First-principles data

Task: estimate the PBEsol result for neutral antisite Sc on the Hf sublattice in ScHf<sub>2</sub>C<sub>3</sub> [No. 164] (calculated in a cell of 24 atoms).
Answer: average outward movement of the atoms coordinating the defect site 0.019 Å and displacement d<sub>max</sub> of the most displaced host atom 0.023 Å